| Compound | Symmetry | Case | Functional | Remark | Result |
|---|---|---|---|---|---|
| isolated neutral Cr–Kr atom pair | - | energies in the center-of-mass system, collision at zero impact parameter, lowest state found | scalar-relativistic Hartree-Fock | not checked against measurements | r_min at 1 eV 2.422 Å; r_min at 3 eV 2.048 Å; r_min at 10 eV 1.697 Å; r_min at 30 eV 1.388 Å; r_min at 100 eV 1.064 Å; r_min at 300 eV 0.811 Å |
| 2-atom Mo nanocluster on adsorbate-free beta-Mo2N(001) | - | minimum-energy configuration found, non-reacted with the surface | RPBE | the same calculation in r2SCAN+rVV10 missed its lab check; rests on an intact structure that is metastable against reacting with the surface | E_b/n relative to isolated adatoms (positive = attractive) 0.45 eV; adatom detachment energy (one atom, final state an isolated adatom) 0.90 eV; per-atom energy with the bulk metal as zero 1.92 eV; E_b = (E_slab + n E_atom − E_cluster/slab)/n 3.73 eV |
| rutile-type TiO2 with 1 Hf substituted for Ti per 8 formula units | - | (110) epitaxial film at a biaxial misfit strain of +2%, C2/m phase | r²SCAN+rVV10 | not checked against measurements; for one orientation of the dopants; its symmetry isn't settled | strain energy relative to the unstrained cell 32.2 meV per formula unit; in-plane stress (σ_xx + σ_yy)/2 (tensile positive) 7.4 GPa |
| HfCp(NMe2)3 adsorbed on 4H-SiC(0001), with one H on each top Si atom | - | associative (non-dissociative) adsorption at 1.02 nm⁻² | r²SCAN+rVV10 | - | surface deformation energy 0.00 eV; adsorbate distortion energy 0.03 eV; interaction energy of the strained adsorbate and surface in the distortion/interaction analysis -0.58 eV; change in nonlocal dispersion energy on adsorption -0.56 eV |
| one sodium atom on an unsupported 1H-phase MoS2 monolayer with one sulfur vacancy on the upper side | - | - | r²SCAN+rVV10 | this method missed its lab check | E_ads at the most favorable site, referenced to the isolated atom, positive for binding 2.54 eV; E_TS (through-sheet penetration, free atom = 0) 5.16 eV; lowest-energy-site energy with respect to bulk sodium -1.41 eV; energy at the through-sheet saddle point with respect to bulk sodium 6.29 eV; energy of the most strongly bound site measured from the adatom state on the pristine sheet -1.05 eV; energy of the penetration transition state referenced to the adatom on the pristine sheet 6.65 eV |
| reaction HF + Ge(OH)3(SiH3) → GeF(OH)3 + SiH4 in aqueous solution | - | non-ionized species at 1 mol·L⁻¹ in pure water, solvent not modeled explicitly | r²SCAN-D4/SMD//B3LYP-D4 | checked against only a few measurements; the continuum hydrates HF too weakly | Gibbs free energy of reaction at 25 °C -53.0 kJ mol⁻¹ |
| a free-standing (100) film of 8 cation layers cut from tetragonal (P42/nmc) ZrO2 | - | indexed on a 3.6 × 3.6 × 5.2 Å cell, with 3 H2O taken up on each face per 37 Å² cell | one-shot HSE06 on r²SCAN+rVV10 orbitals and geometries | this method missed its lab check; some molecules are loosely bound and turn easily; sensitive to the arrangement of H; the k-mesh can miss a band edge | ionisation potential from the bulk valence band maximum averaged over the two faces 7.31 eV |
| single Mo atom on free-standing ML 1H-MoS2 with a pair of nearest-neighbour vacant S columns | - | - | rev-vdW-DF2 on r²SCAN+rVV10 geometries | the same calculation in r2SCAN+rVV10 missed its lab check; a lower path may be missing | E_TS (through-sheet penetration, free atom = 0) -3.51 eV; energy of the penetration transition state referenced to the adatom on the pristine sheet -1.80 eV |
| C (carbon) | Fd-3m | O_C–Sn_C complex, charge state 0 | r2SCAN | such values missed their lab check | mean initial-state C 1s binding energy shift of 2 atoms at 1.9 Å from the defect centre, relative to the pristine crystal 1.94 eV; initial-state ΔBE(C 1s) vs. defect-free crystal (single atom at r = 2.0 Å from defect center) -2.05 eV; initial-state ΔBE(C 1s) vs. defect-free crystal (single atom at r = 2.2 Å from defect center) -1.42 eV; initial-state ΔE_B(C 1s) w.r.t. perfect crystal (avg. of 2 atoms at r = 2.5 Å from defect center, lower-valued of 2 site types at this r) 0.15 eV; initial-state ΔE_B(C 1s) w.r.t. perfect crystal (avg. of 2 atoms at r = 2.5 Å from defect center, higher-valued of 2 site types at this r) 0.65 eV; mean initial-state C 1s binding energy shift of 2 atoms at 2.6 Å from the defect centre, relative to the pristine crystal -1.46 eV |
| gas-phase dissociative ionization e⁻ + Ti(OMe) → Ti + OCH3⁺ (rearranged) + 2 e⁻ | - | - | r²SCAN-D4//ωB97X-D3(BJ) | not checked against measurements; a ground state's spin is unsure | thermochemical onset at 0 K 11.97 eV |
| bare W(110) | - | C atom (in C2H5; bonded to 2 H and C, and to 3 W of the surface; one of 2 alike) of reacted AlEt3 (split into C2H5Al (on W) and 2 × C2H5 (on W)), coverage 0.88 per nm² | RPBE ΔSCF on r²SCAN+rVV10 geometries | not checked against measurements; other products may be lower | core-level C 1s binding-energy shift (relative to C bonded to 2 H, C and Al in gaseous AlEt3, after adding the adsorbate-free surface's work function) 0.35 eV |
| β-silicon nitride | - | Mg_Si–O_N complex, charge 0, spin 1/2, on the N site with 3 Si at a mean 1.74 Å, about C1 symmetry, nucleus: N with 3 Si at 1.74 to 1.76 Å, 2.79 Å from the atom with the most spin | PBEsol on HSE06 geometries | - | isotropic ¹⁴N hfcc 4.96 MHz; axial part b of the ¹⁴N hyperfine interaction (A∥ = a_iso + 2b) 4.70 MHz; C_Q(¹⁴N) -1.40 MHz; spin density integrated over the atom's Voronoi cell 0.089 electrons |
| Al(N(CH3)3) adsorbed on Pt(111) | - | - | rev-vdW-DF2 | - | nearest surface Pt distance from adsorbate Al 2.37 Å; Al–N bond length in the adsorbate 1.98 Å; C–N bond length in the adsorbate 1.49 Å |
| gaseous GeMe3(CH2Ph) | - | name: (benzyl)trimethylgermane | PBE0-D3(BJ)//ωB97X-D3(BJ) | not checked against measurements | vertical ionization energy 8.08 eV; AIE 7.62 eV |
| hydroxylated (-111) face of monoclinic-phase HfO2 with singly coordinated OH at 2.3 nm⁻² and bridging OH at 2.3 nm⁻² | - | band of the O-H stretch of hydrogen-bonded OH bonded to two Hf (2 modes per cell) at the reacting site before the step O-H* + HfCl4 → O-HfCl3* + HCl, lateral cell size 1.3 nm² | PBEsol | - | average bond length for the stretching mode 1.029 Å |
| tetragonal-phase (P4mm) PbTiO3(001) with SrO-terminated SrRuO3(001) top and bottom contacts shorted together | - | 25 cation planes thick, ending in TiO2, cubic perovskite SrRuO3 strained to fit the film, abrupt single-domain model, planes counted from the interface that the polarization points away from | r²SCAN+rVV10 | not checked against measurements | PDOS of cation plane 7 at the Fermi level 7.3e-07 per eV per cation; PDOS of cation plane 8 at the Fermi level 3.8e-07 per eV per cation; PDOS of cation plane 9 at the Fermi level 6.4e-08 per eV per cation; PDOS of cation plane 10 at the Fermi level 4.4e-08 per eV per cation; PDOS of cation plane 11 at the Fermi level 1.7e-08 per eV per cation; PDOS of cation plane 12 at the Fermi level 4e-08 per eV per cation |
| bixbyite indium oxide | - | migration of the Ge interstitial, path: the lowest for long-range travel, charge +4 | HSE06 | depends on the cell's size; a rival form or path lies close; not checked against measurements | lowest principal component of the activation elastic dipole tensor, transition state minus the orientation average of the ground state (positive if the crystal expands) -20.5 eV; middle eigenvalue of ΔP = P_saddle − ⟨P_ground state⟩, with ⟨ ⟩ the average over orientations (positive for lattice expansion) 0.8 eV; max. principal value of the migration dipole tensor, transition state minus orientational average of the ground state (> 0 for expansion) 7.5 eV |
| (101) face of alpha-cristobalite SiO2 with 2.4 O-bound trimethylsilyl groups and 2.4 OH groups per square nanometre | - | F atom (in C5H2F6O2; bonded to C; one of 6 alike) of reacted hexafluoroacetylacetone (enol) (turned into C6H5F6O2 (with CH3 from the slab, on Si)), at a coverage of 0.61/nm² | PBEsol ΔSCF on r²SCAN+rVV10 geometries | its lab check passed, but had no case like this; one of several forms of this termination; other products may be lower | F 1s core-electron binding energy (CEBE) from the adsorbate-free substrate's vacuum level on a scale anchored to one measured line 692.96 eV |
| fluorinated m-HfO2(-111) with 18.3 F/nm² | - | reaction Hf* + 4 F* + 2 H2(g) → Hf vacancy + HfH2F2(g) + 2 HF(g) at a top Hf atom (originally bonded to already come out onto the surface, 6.3 Å from its site, and has 6 F), 1.31 nm² cell of a rebuilt version of the surface | rev-vdW-DF2//r²SCAN+rVV10 | r2SCAN+rVV10 missed its lab check on which materials etch; the surface has many rebuilt forms, and lower ones may exist; the surface is metastable, as it has a lower form | ΔE_rxn per atom removed (overall reaction) 6.62 eV |
| B2 RhGa | Pm-3m | - | PBEsol + Boltzmann transport with electron-phonon scattering | the same calculation in r2SCAN missed its lab check | intrinsic (phonon-limited) resistivity ρ at 295 K 11.4 μΩ cm; EMFP at 295 K (ρλ product / phonon-limited resistivity) 12.2 nm |
| amorphous InGaZnO_x (In/Ga/Zn molar ratio 1/3/6) | - | O atom (bonded to 2 Ga and 1 Zn; 3.80 Å from the defect) at an O vacancy (charge +2; the missing O was bonded to 1 In, 1 Ga and 1 Zn; nearest metals Ga at 2.3 Å, Zn at 2.4 Å, In at 2.5 Å, Ga at 2.7 Å and Zn at 3.2 Å) | LAK on r²SCAN geometries | such values missed their lab check; a learned potential made the glass | ¹⁷O quadrupolar coupling constant C_Q 5.71 MHz |
| initially bare amorphous Al2O3 slab with 5.4 O/nm² removed and 2 Cl added in place of each | - | reaction O(surface) + Cl2(g) → 2 Cl(surface) + 1/2 O2(g), lateral cell area of 1.11 nm² | HSE06//r²SCAN+rVV10 | not checked against measurements; a rebuilt layer, which a real surface needn't reach; one patch of a glass that a learned potential made | mean ΔE_rxn from zero up to this coverage 0.07 eV |
| CH2OH adsorbed on N(CH3)2-precovered Mo(110) with 4.5 N(CH3)2 per nm² | - | simulation cell of 1.12 nm² in the surface plane | optB88-vdW//rev-vdW-DF2 | the same calculation in rev-vdW-DF2 missed its lab check on clean surfaces; the layer rearranges into a higher form than its reference, and a lower one may exist | formation energy relative to CH4(g), H2O(g) and H2(g) 1.10 eV; adsorption energy penalty vs. the clean surface (positive = weaker binding) 0.61 eV |
| amorphous InGaZnO_x (In/Ga/Zn molar ratio 5/1/6) | - | In atom (with a share of the trapped electrons; neighbours O at 2.10, 2.10 and 2.13 Å; nearest metal Ga at 2.59 Å; 1.78 Å from the defect) at an O vacancy (charge 0; the missing O was bonded to 2 In and 1 Ga; nearest metals Ga at 1.5 Å, In at 1.8 Å, Zn at 3.2 Å, In at 3.3 Å and Zn at 3.4 Å) | r2SCAN | such values missed their lab check, which had only other elements; a learned potential made the glass; includes a lasting rearrangement of the glass | ¹¹⁵In quadrupole coupling C_Q (eQV_zz/h) -246 MHz; quadrupolar asymmetry 0.81 |
| MeCpH adsorbed on Sc/Si-terminated ScSi(010) (axes c < a < b) | - | MeCpH: 1-methylcyclopentadiene | optB88-vdW//rev-vdW-DF2 | the same calculation in rev-vdW-DF2 missed its lab check on binding energies | harmonic free energy of adsorption at 10 Pa and 200 °C -0.23 eV; harmonic free energy of adsorption at 10 Pa and 300 °C 0.05 eV; harmonic free energy of adsorption at 10 Pa and 400 °C 0.33 eV |
| reaction 5 Al(CH3CH(CH2)CH3)3(g) + TaF5(g) → Ta(s) + 5 Al(CH3CH(CH2)CH3)2F(g) + 5/2 CH3CH(CH3)CH3(g) + 5/2 CH3C(CH2)CH3(g) | - | - | CCSD(T) with measured sublimation enthalpies | - | enthalpy of reaction at 298 K -1.97 eV |
| gaseous SnCl2(NEtMe)⁻ | - | singlet, anion of: dichloro(ethylmethylamido)tin | ωB97X-D3(BJ) | - | shortest center-to-ligand Sn-Cl distance 2.470 Å; longest Sn–Cl distance from the central atom to a ligand 2.516 Å; internuclear separation R(Sn–N) 2.085 Å; Cl-Sn-Cl bond angle 97 degrees; narrowest Cl–Sn–N angle 95 degrees; largest Cl–Sn–N bond angle 96 degrees |
| amorphous InGaZnO_x (In/Ga/Zn molar ratio 3/1/2) | - | O atom (bonded to 2 In, 1 Ga and 1 Zn; 3.84 Å from the defect) at an O vacancy (charge 0; the missing O was bonded to 1 In and 3 Zn; nearest metals In at 1.7 Å, Zn at 2.0 Å, Zn at 2.3 Å, Zn at 2.5 Å and Zn at 3.4 Å) | r2SCAN | such values missed their lab check; a learned potential made the glass; it may ionize in a larger cell | ¹⁷O quadrupolar coupling constant C_Q 3.10 MHz; quadrupolar asymmetry 0.29 |
| the gas-phase reaction WCl5(SH) → WCl5 + SH | - | - | ωB97M(2)//PBE0-D3(BJ) | not checked against measurements; spin-orbit coupling is treated only roughly | bond-breaking enthalpy at 298 K 144.5 kJ mol⁻¹ |
| erbium-doped wurtzite GaN (41.7% of cation sites) | - | zero external stress, single Ga28Er20N48 SQS cell, concerted ferroelectric switching via layered hexagonal geometry | r2SCAN | not checked against measurements | polarization switching barrier 191.6 meV per formula unit; relative energy of the reversed state (initial state = 0, dopants not redistributed) -6.3 meV per formula unit; half the switched polarization along c 102.9 μC/cm² |
| Mn substituting for Co at the Σ11 (113)[1-10] symmetric tilt grain boundary in fluorite CoSi2 | - | most stable site, one solute atom per 0.94 nm² | r2SCAN | - | nearest Si neighbour distance from the Mn solute 2.32 Å; nearest Co neighbour distance from the Mn solute 2.64 Å; Bader partial charge of the Mn impurity atom 0.22 e; magnetic moment of the Mn solute (Hirshfeld) 1.78 μ_B; atomic volume of the Mn solute (Voronoi) 11.8 Å³ |
| 2×1-reconstructed Si(100) with both atoms of each dimer terminated by one H apiece | - | reaction [C4H9O3P]H* + MoCl5 → [C4H9O3P]MoCl4* + HCl at a full inhibitor layer of butylphosphonic acid (bound by BuPO3H2 + H* → PC4H10O3* + H2; 5.1 per nm²), less one molecule per cell,, lateral cell area: 1.18 nm² | r²SCAN+rVV10 | not checked against measurements; from a constrained structure, not a true saddle; the true top may be higher | apparent barrier (transition state vs. separated reactants) 0.05 eV; activation barrier from the adsorbed state 0.73 eV |